Simulation summary

monoclinic RhCoBa$_3$O$_6$ [C2/c] / r²SCAN / magnetization M 0.4 μB/atom
cubic MnAu [Pm$\bar{3}$m] / GGA-PBE (remark: not the ground state) / magnetization M 2.1 μB/atom